DFT results

According to PBEsol, the band of the rock of CH3 bonded to O (2 modes per cell) at the reacting site after the step O-HfCl3* + MeOH → O-HfCl2(OMe)* + HCl (earlier: HfCl4 binds at O-H and loses Cl as HCl) on SiO2(101) (α-cristobalite, 4.9 single silanols/nm²) (1.6 nm² cell) (remark: not checked against measurements; the product may have lower forms; rough, from few k-points) has an infrared intensity (per cell, summed over both in-plane directions) of 120 km/mol.